First-principles data

Within PW91, a (110)-oriented surface of SnSiO$_4$ [C222$_1$, #20] (5.1 Å thick) is found to have a conduction band minimum below the vacuum level of 5.63 eV.
Within DFT-PBE, a nanosheet of MgCd$_3$I$_8$ is found to have a formation energy of -0.83 eV per atom.
Within DFT-PBEsol, a (100)-oriented surface of Pd$_2$GeSi [Pmma, #51] (4.9 Å thick) is found to have a workfunction of 4.77 eV.
Within PBE+D3(BJ), KNa$_2$AsO$_4$ [I-42m, #121] is found to have a computed width of the largest electronic gap close to E$_F$ of 3.735 eV and a computed energy gap between occupied and unoccupied states of 3.735 eV.
A (101) surface slab of Al$_2$Cu (thickness of about 10 Å, with substitution of the outermost Cu by Ir) was studied in DFT-r2SCAN (remark: doubtful), where its DOS within ~0.2 eV of E$_F$ equals 0.328 states/eV per atom.
Within PET-OMat-S (machine-learned potential), a (11-20)-oriented surface of WMo$_2$CrN$_4$ [P-3m1, #164] (4.2 Å thick) is found to have a specific surface energy of 2.12 J/m2.
Within LAK, CaGa$_2$Sb$_2$ [R-3m, #166] is found to have a DOS within ~0.4 eV of E$_F$ of 0.045 states/eV per atom.
A (11-20)-oriented surface of ZrNbCN [R3m, #160] (4.8 Å thick) was studied in DFT-PBEsol, where its specific surface energy equals 3.12 J/m2.
Within HSE06@PBE, 4H-ZnS is found to have a computed min. direct gap of 3.449 eV. In the lab, it shows a band gap of 3.85 eV (4H).
Within SevenNet-0+D3(BJ) (machine-learned potential), CuAgIn2S4 [Ama2] is found to have a Hill-averaged shear modulus G$_H$ of 11.38 GPa, a Young's modulus (Voigt–Reuss–Hill average) of 32.04 GPa, a maximum zone-centre vibrational frequency of the computational cell of 328.2 cm⁻¹, an enthalpy of mixing ΔH$_{mix}$ from the Ama2 end members AgInS$_2$ and CuInS$_2$ of 7.571 meV per atom, a polycrystalline Poisson's ratio ν (Hill average) of 0.408 and a longitudinal sound speed in the polycrystalline material of 3.875 km s⁻¹.
Ni$_3$Pt$_5$GeSi$_3$ [Pm, #6] was studied in DFT-PBE, where its mean separation ⟨d⟩ between nickel and its 13 closest neighbors equals 2.821 Å and its mean separation ⟨d⟩ between platinum and its 13 closest neighbors equals 2.843 Å.
Within vdW-DF, ZnCd$_3$O$_4$ [P-43m, #215] is found to have a formation energy of -1.32 eV per atom.